Ru2FeAl (No. 166), Co substitutional on Fe (Co(Fe)), 1 in 8
functional: vdW-DF2
remark: doubtful: it includes the strain energy of another functional's geometry
substitution energy E_sub: 0.5 eV

TiTaCr4 (F-43m), Zr substituting for Ti, 1 in 4
functional: GGA-PBEsol
substitution energy E_sub: 0.4 eV

TiSi3TaC5 (No. 156), Mo substitutional on Ta (Mo(Ta)), 1 in 4
functional: BEEF-vdW
remark: doubtful: it includes the strain energy of another functional's geometry
substitution energy E_sub: 0.8 eV

Mo2Se3Te (P-6m2), Br substituting for Te, 1 in 6
functional: r²SCAN+D3(BJ)
substitution energy E_sub: 0.2 eV